First-principles data

| Formula | Space group | Theory | ΔEf [eV/atom] |
|---|---|---|---|
| Y2TiInN | P4/mmm | TM | -1.00 |